formula  symmetry  system  method  IP [eV]
(010) CsCNSe surface  Pnma  12.7 Å slab  HSE06  5.83
(10-10) CdO surface  P6_3/m  12.3 Å slab  PBEsol  5.67
MgMoO4  C2/c  sheet, 1 layer  MGGAC  8.73
(11-20) MgPb2S2Se surface  P3m1  6.1 Å slab  HSE03  4.94
(110) GaVO4 surface  Cmcm  13.8 Å slab  PBEsol  4.25
SnAt2  P6_3mc  atomically thin sheet, 2 layers thick  r²SCAN  5.47
(010) Cu2SiS3 surface  Fdd2  16.5 Å slab  LDA  5.25
PtPdSe4  C2/m  atomically thin sheet, 1-layer  LDA  5.71
MgSc2SnO6  -  film, in (10-10) orientation,, ca. 9 Å thick, in the ordered crystal's own setting, outermost Sc sites occupied by Ga  HSE06  6.92
Zr2NiS4  Cm  (010) surface, 9.1 Å film  r2SCAN+rVV10  4.82
(010) ordered Hg0.2Zn0.8S0.4Te0.6 surface  Cm  4.1 Å slab  HISS+SOC  6.33
Pb3SnSe3Te  P4mm  (110) surface, 12.6 Å film  HISS  4.27